Computed values

crystal, space group, case, functional, remark, work function [eV]
Hf5NbRu4, P4/mmm, "(110) surface, 9.1 Å film", PBEsol, -, 4.4
Ir2ZnGa(110) surface, P4/mmm, 8.5 Å film, vdW-DF-C09, -, 5.0
MgPd3Cu2, P-3m1, "(10-10) surface, 11.1 Å film", r2SCAN+SOC, "doubtful: the k-mesh, or the interpolation on it, may be too coarse", 4.5
TaRhAl2(110) surface, P4/mmm, 16.5 Å film, r2SCAN+SOC, -, 4.5
Hf2CuGe2(010) surface, C2/m, 7.6 Å film, PBEsol, -, 4.3
Mg2Pd3Sn, P-3m1, "(11-20) surface, 11.3 Å film", PBEsol, -, 4.3
Y5PtZn4(101) surface, P4/mmm, 13.8 Å film, PBEsol, -, 3.4
Mg2CuAl, -, "(0001) film, about 13 Å thick (on the ordered crystal's own axes), with Zn for the outermost Mg", vdW-DF3-opt2, -, 4.3
V5Au, Cmmm, "(100) surface, 4.4 Å film", PBEsol, -, 4.6
MgZrSb, -, "(001) film, about 7 Å thick (on the ordered crystal's own axes), with Y for the outermost Mg", HSE06, -, 2.6
MnFe2Ge, Fm-3m, "(110) surface, 6.0 Å film", r²SCAN, doubtful, 4.5
Ca4AlSn3(101) surface, I4/mcm, 8.0 Å film, PBEsol, -, 3.3
MgScIr2Ga2, -, "(11-20) film, about 9 Å thick, with Al for the outermost Ga", HISS, -, 4.5
ScHfP2(110) surface, I4_1/amd, 3.7 Å film, PBEsol, -, 3.8
Y2ZrN3(10-10) surface, P-3m1, 8.7 Å film, HSE06, -, 3.6
CoAu5, -, "(101) film, about 11 Å thick ({331} on the underlying cubic axes), with Ag for the outermost Au", PBEsol, -, 4.6
TiPt2Zn2(001) surface, C2/m, 4.4 Å film, HSE06, -, 4.4
ZrCo2Ni4(101) surface, I4/mmm, 11.0 Å film, r²SCAN, -, 4.7
Rh2PdZn3(101) surface, P4/mmm, 11.3 Å film, HSE06, doubtful, 4.2
Fe3Pt(100) surface, I4/mmm, 3.7 Å film, PBEsol, -, 4.8
Sc2HfCu, -, "(110) film, about 9 Å thick (on the ordered crystal's own axes), with Mn for the outermost Cu", r²SCAN, doubtful, 3.6
CaYO4(010) surface, Cm, 5.6 Å film, HSE06, -, 5.2
MoAl4, I4/m, "(100) surface, 16.4 Å film", HSE06, -, 4.6
Zr4PtCu, I422, "(100) surface, 10.0 Å film", HSE06, -, 3.2